DFT results

compound  symmetry  theory  hole mass (in the ab plane) [m_e]  hole mass (along c) [m_e]
BaF6Zn2  No. 162  DFT-r2SCAN  8.6  42